bare (100) face of TiN vs. amorphous SiO2 with 4.1 OH per nm², initial uptake of bis(tert-butylimido)bis(dimethylamido)molybdenum after the inhibitor ethanol (100 Pa; a layer with a one-molecule gap in each cell wherever it stays), precursor pressure at the surface 10 Pa by transition-state theory on r²SCAN+rVV10 (no better than guessing on published processes) (remark: this method missed its lab check on sticking probabilities; first steps on ideal surfaces, not a film's selectivity; one patch of a glass that a learned potential made; the limits are for a further step that takes 1 s or no time; the slab has a lower form; this approach missed its lab check on selectivity; uptake on SiO2 may be too high; uptake on TiN(100) may be too low) => lower limit of lg(r_TiN(100)/r_SiO2) at 150 °C -27.6, lower limit of lg(r_TiN(100)/r_SiO2) at 250 °C -26.7, lower limit of lg(r_TiN(100)/r_SiO2) at 350 °C -26.1, upper limit of log10 of the uptake rate on TiN(100) over that on SiO2 at 150 °C -24.8, upper limit of log10 of the uptake rate on TiN(100) over that on SiO2 at 250 °C -22.2, upper limit of log10 of the uptake rate on TiN(100) over that on SiO2 at 350 °C -20.4